Computed values

Q: What does r2SCAN give for an O atom (neighbours Zn at 1.97 Å (which has 5 O), Zn at 2.00 Å (4 O), In at 2.12 Å (5 O), Ga at 2.18 Å (5 O); 3.47 Å from the defect) at an O vacancy (charge +1; the missing O was bonded to 2 In, 1 Ga and 1 Zn; nearest metals Zn at 2.2 Å, In at 2.3 Å, In at 2.3 Å, Ga at 2.5 Å and Zn at 3.3 Å) in amorphous InGaZnO4 (a-InGaZnO4) (remark: not checked against measurements; a learned potential made the glass; the structure isn't a minimum in HSE06; it may ionize in a larger cell; this form is never the stable one in HSE06)?
A: The isotropic ¹⁷O hyperfine coupling is -60.3 MHz, the principal ¹⁷O hyperfine value (smallest in size) is -49.7 MHz, the principal ¹⁷O hyperfine value (middle in size) is -50.1 MHz and the principal ¹⁷O hyperfine value (largest in size) is -81.2 MHz.